DFT results

We ran HSE06 on KCaGeCl5 [C2/c] and found that its calculated least direct gap is 4.75 eV and its calculated band gap with spin-orbit coupling is 4.69 eV.

We ran HSE06 on Gd₄Al₄O₁₁ [Pm] and found that its calculated least direct gap is 2.50 eV.

When K₃SnSe₃ [P2₁/c] is calculated with HSE06, the calculated least direct gap is 2.59 eV, the calculated band gap with spin-orbit coupling is 2.55 eV and the calculated least direct gap with spin-orbit coupling is 2.57 eV.

When K₂MnSi₄O₁₀ [P1̄] is calculated with HSE06, the calculated least direct gap is 4.16 eV.

When CuGa2Se3Br [Cm] is calculated with HSE06, the calculated least direct gap is 1.67 eV and the calculated band gap with spin-orbit coupling is 1.66 eV.

When IrPTe [P2₁/c] is calculated with HSE06, the calculated least direct gap is 1.71 eV, the calculated band gap with spin-orbit coupling is 1.24 eV and the calculated least direct gap with spin-orbit coupling is 1.55 eV.

When Cs₂NaAuF₆ [I4/mmm] is calculated with HSE06, the calculated least direct gap is 3.35 eV, the calculated band gap with spin-orbit coupling is 3.39 eV and the calculated least direct gap with spin-orbit coupling is 3.41 eV.

When Tl₂NpCl₆ [P2₁/c] is calculated with HSE06, the calculated least direct gap is 3.40 eV.

We ran HSE06 on Cs₂AcBiS₄ [P2/m] and found that its calculated least direct gap is 2.87 eV, its calculated band gap with spin-orbit coupling is 2.04 eV and its calculated least direct gap with spin-orbit coupling is 2.36 eV.

When Zn₂TiON₂ [Cmc2₁] is calculated with HSE06, the calculated least direct gap is 3.37 eV and the calculated band gap with spin-orbit coupling is 3.36 eV.

When Na2NpO4 [Pbam] is calculated with HSE06, the calculated least direct gap is 3.43 eV.

We ran HSE06 on TaMnCoGa [F-43m] and found that its calculated least direct gap is 1.42 eV, its calculated band gap with spin-orbit coupling is 1.01 eV and its calculated least direct gap with spin-orbit coupling is 1.31 eV.

We ran HSE06 on Mn₃O₂(BO₃) [P2/m] and found that its calculated least direct gap is 1.02 eV.

We ran r2SCAN on Cs2KCmF6 [P-1] and found that its calculated least direct gap is 4.38 eV.

We ran HSE06 on GdReH9 [P63/mmc] and found that its calculated least direct gap is 0.73 eV.

We ran GW (G0W0 from r²SCAN) on Au₂O(SeO₃)₂ [Pba2] and found that its calculated least direct gap is 3.09 eV, its quasiparticle weight at valence top is 0.71, its quasiparticle weight at conduction bottom is 0.76, its calculated band gap with spin-orbit coupling is 3.12 eV and its calculated least direct gap with spin-orbit coupling is 3.13 eV.

When C₂₉H₂₈O₄ [I4̄] is calculated with HSE06, the calculated least direct gap is 4.82 eV and the calculated band gap with spin-orbit coupling is 4.82 eV.

We ran r²SCAN+U on Sr₂AcCoO₅ [I4/mcm] and found that its calculated least direct gap is 1.39 eV and its calculated band gap with spin-orbit coupling is 1.39 eV.

When Cs4Sb2S5 [Cm] is calculated with r²SCAN+rVV10, the calculated least direct gap is 2.61 eV and the calculated band gap with spin-orbit coupling is 2.51 eV.

We ran HSE06 on C₁₅H₁₁I₂MnN₃ [C2/c] and found that its calculated least direct gap is 2.75 eV and its calculated band gap with spin-orbit coupling is 2.71 eV.

When Ra₃YbNb₂O₉ [P3̄m1] is calculated with HSE06, the calculated least direct gap is 0.66 eV.

We ran HSE06 on Hf₂Pd₂InBi [I4̄2d] and found that its calculated least direct gap is 0.46 eV, its calculated band gap with spin-orbit coupling is 0.45 eV and its calculated least direct gap with spin-orbit coupling is 0.45 eV.

When YUF₆ [Fm3̄m] is calculated with HSE06, the calculated least direct gap is 2.21 eV.

When CaZrO3 [Pbam] is calculated with r2SCAN, the calculated least direct gap is 4.30 eV.